Q: What does DFT (PBE) give for AgSn2 (space group P6/mmm) (at 2 GPa)?
A: The density of states within about 0.2 eV of the Fermi energy is 0.414 states/eV per atom.

Task: estimate the MS2 result for LuAlO3 (space group I4/mcm) (remark: doubtful: it includes the strain energy of another functional's geometry).
Answer: formation energy from the elements -3.5 eV per atom

Q: What does r2SCAN meta-GGA give for PbSi4Ge5 (space group I-4m2) (remark: without LO-TO splitting)?
A: The ω_max(Γ) is 398 cm⁻¹.

Task: estimate the DFT (PBEsol) result for a sheet of VWS₂Se₂.
Answer: average nearest-neighbor distance ⟨d_NN⟩ 2.391 Å, distance between the outermost atomic planes 3.146 Å, length of lattice vector a 3.212 Å, cell parameter along the b axis 5.582 Å and mean V-site bond distance (CN = 6) 2.408 Å

Task: estimate the DFT (PBEsol) result for B2 AlPd (space group No. 221) (+1.6% axial strain in the [110] direction).
Answer: density of states within about 0.2 eV of the Fermi energy 0.317 states/eV per atom, strain energy 1.453 meV/atom and uniaxial stress σ (positive in tension) 2.408 GPa

Q: What does PBE+D3 give for Sb₂S₂Te (space group No. 139) (remark: doubtful)?
A: The density of states within about 0.2 eV of the Fermi energy is 0.129 states/eV per atom.

Q: What does PBE0@PBE give for Lu2GaAlO6 (space group R3)?
A: The calculated minimum direct band gap is 6.685 eV.

Task: estimate the DFT (PBE) result for Nb₆CN₅ (space group No. 10).
Answer: density of states within about 0.4 eV of the Fermi energy 0.430 states/eV per atom